First-principles data

[transition-state theory on r2SCAN+rVV10 (no better than guessing on published processes)] bare Ru(0001) against SiOCH (modelled by methylated amorphous SiO₂ with 2.8 Si-CH₃ and 1.4 OH per nm²), initial uptake of (2,4-dimethylpentadienyl)(ethylcyclopentadienyl)ruthenium after the inhibitor aniline (100 Pa; a layer with a one-molecule gap in each cell wherever it stays), precursor pressure of 10 Pa (remark: this method missed its lab check on sticking probabilities; first steps on ideal surfaces, not a film's selectivity; one patch of a glass that a learned potential made; the slab may have a lower form; this approach missed its lab check on selectivity; uptake on Ru(0001) may be too high; uptake on SiOCH is rough): orders of magnitude by which uptake on Ru(0001) is faster than on SiOCH at 250 °C = 11.0, orders of magnitude by which uptake on Ru(0001) is faster than on SiOCH at 350 °C = 9.5